Simulation summary

LDA predicts that Ge-Ce co-doped m-ZrO2 (P21/c), 3.12 cat% Ge and 3.12 cat% Ce (cell and ions relaxed to zero stress, single Zr30GeCeO64 SQS cell) (remark: not checked against measurements) has a mean optical permittivity of 5.34.